First-principles data

Task: estimate the r²SCAN result for Al5Y (P4/mmm).
Answer: free-carrier plasma energy averaged over all directions 7.103 eV, intraband plasma energy for polarisation parallel to the basal plane 8.299 eV, Drude plasma energy ħω_p along the c axis 3.690 eV, ⟨ρλ⟩ (orientational average) 9.026 10⁻¹⁶ Ω m², basal-plane ρλ 6.964 10⁻¹⁶ Ω m² and out-of-plane (c-axis) ρλ product 22.15 10⁻¹⁶ Ω m²

Task: estimate the GGA-PBEsol result for Sr2PdAgN (P4/mmm) (remark: doubtful).
Answer: free-carrier plasma energy averaged over all directions 3.212 eV

Task: estimate the GGA-PBEsol result for antiperovskite La3InO (Pm-3m).
Answer: free-carrier plasma energy averaged over all directions 3.933 eV, ⟨ρλ⟩ (orientational average) 17.23 10⁻¹⁶ Ω m², Poisson's ratio (Voigt–Reuss–Hill average) 0.271, longitudinal sound speed in the polycrystalline material 4.183 km/s, v_t (polycrystal) 2.346 km/s and Debye temperature from elastic constants 265.2 K

Q: What does GGA-PBEsol give for Ag3Al (Pmm2)?
A: The free-carrier plasma energy averaged over all directions is 7.551 eV and the ⟨ρλ⟩ (orientational average) is 9.503 10⁻¹⁶ Ω m².